Computed values

Within r2SCAN, tetragonal AuNiV$_3$ (space group I4mm, #107) is found to have a largest spin moment within a sphere of 1.21 μB.
tetragonal BFeTa$_4$ (space group P4/mcc, #124) was studied in r2SCAN, where its largest spin moment within a sphere equals 1.88 μB.
Cs2BaNp2O7 (space group I4/mmm) was studied in r2SCAN+U, where its largest spin moment within a sphere equals 1.74 μB, its mean spin splitting in the top 1 eV of filled states equals 0.027 eV, its mean spin splitting in the bottom 1 eV of empty states equals 0.019 eV and its best other order less best altermagnet equals 0.0 meV per magnetic atom.
Within r2SCAN, monoclinic CoLa$_2$Sn$_2$ (space group C2/m, #12) is found to have a largest spin moment within a sphere of 1.73 μB.
Within r2SCAN, Sc8Ga2Al (space group Immm) is found to have a largest spin moment within a sphere of 0.57 μB.
Within r2SCAN, Nb3Mn8Ga (space group P3m1) is found to have a largest spin moment within a sphere of 2.91 μB.
orthorhombic CuS$_5$Sn$_2$U (space group Cmc2$_1$, #36) was studied in r2SCAN+rVV10, where its largest spin moment within a sphere equals 1.26 μB and its best other order less best altermagnet equals -6.2 meV per magnetic atom.
AuCrTe2 (space group R-3m) was studied in r2SCAN+rVV10, where its largest spin moment within a sphere equals 3.08 μB.
CaRuBO5 (space group C2/c) was studied in r2SCAN, where its largest spin moment within a sphere equals 1.27 μB and its best other order less best altermagnet equals -33 meV per magnetic atom.
Within r2SCAN+U, trigonal CoO$_6$TiW (space group P-31c, #163) is found to have a largest spin moment within a sphere of 2.65 μB, a mean spin splitting in the top 1 eV of filled states of 0.009 eV, a mean spin splitting in the bottom 1 eV of empty states of 0.011 eV and a best other order less best altermagnet of 1.1 meV per magnetic atom.
cubic CoNiSiTi (space group F-43m, #216) was studied in r2SCAN, where its largest spin moment within a sphere equals 1.24 μB.
TiMnRhAl (space group I-4m2) was studied in r2SCAN, where its largest spin moment within a sphere equals 3.55 μB.
Within r2SCAN+U, BiCrHfO6 (space group P42nm) is found to have a largest spin moment within a sphere of 2.41 μB and a best other order less best altermagnet of -0.6 meV per magnetic atom.
monoclinic BaCoO$_7$P$_2$ (space group P2$_1$/c, #14) was studied in r2SCAN+U, where its largest spin moment within a sphere equals 2.60 μB and its best other order less best altermagnet equals -0.2 meV per magnetic atom.
Within r2SCAN+U+rVV10, monoclinic AgCl$_6$Co$_2$K (space group C2/c, #15) is found to have a largest spin moment within a sphere of 2.56 μB and a best other order less best altermagnet of -0.2 meV per magnetic atom.
Within r2SCAN+rVV10, rhombohedral C$_8$H$_2$Ni$_2$O$_6$ (space group R-3, #148) is found to have a largest spin moment within a sphere of 1.61 μB.